Crystal  Case  Theory  Remark  Result
clean C54-TiSi2(001)  surface Ti atom (bonded to 8 Si, and to N of the adsorbate; 0.1 Å above the adsorbate-free surface's top heavy atom) beside intact adsorbed W(NtBu)2(NMe2)2, adsorbed at an areal density of 0.64/nm²  r2SCAN ΔSCF on r2SCAN+rVV10 geometries  its lab check passed, but had no case like this; the thin slab distorts; the surface is metastable, as it has a lower form; partly dissociated, with a bond stretched by over 18%; its calibration, in a metal, may not carry over; a bond of the surface opens  E_B(Ti 2p3/2) (E_F = 0, calibrated to one experimental line) 454.09 eV
pristine (101) facet of anatase TiO2  surface Ti atom (bonded to 5 O, and to O of the adsorbate; 0.7 Å below the adsorbate-free surface's top heavy atom) beside intact adsorbed SiMe3(OMe), adsorbed at an areal density of 0.86/nm²  HSE06 ΔSCF on r2SCAN+rVV10 geometries  its lab check passed, but had no case like this; its calibration, in a metal, may not carry over; less sure, as electrons probably drifted into a level that the hole pulls down; less sure for a transition metal in a compound  E_B(Ti 2p3/2) (adsorbate-free surface E_vac = 0, calibrated to one experimental line) 463.73 eV
(010)-oriented monoclinic HfO2 between two (001)-oriented TiN electrodes with O added at an areal density of 3.7 nm⁻²  Ti atom (bonded to 2 N at 1.86 Å and 2 O at 1.87 Å; 1.8 Å from the defect's centre; 0.9 Å outside the electrode's outer plane) at a Ti vacancy (in the electrode's outer plane) in a stack  r2SCAN ΔSCF  atoms' shifts narrowly missed their lab check; one small model of the interface; includes a wider rearrangement of the stack; atoms move off their sites  Ti 2p3/2 core-electron binding energy (CEBE) from the Fermi level, with one-line calibration to experiment 456.01 eV; ΔE_B(Ti 2p) relative to the electrode-interior average without the defect 1.04 eV
clean TiN(100) slab  surface Ti atom (bonded to 5 N, and to F of the adsorbate; 0.1 Å below the adsorbate-free surface's top heavy atom; one of 4 alike) beside intact adsorbed TaF5, adsorbed at an areal density of 0.86/nm²  r2SCAN ΔSCF on r2SCAN+rVV10 geometries  its lab check passed, but had no case like this; its calibration, in a metal, may not carry over  E_B(Ti 2p3/2) (E_F = 0, calibrated to one experimental line) 454.84 eV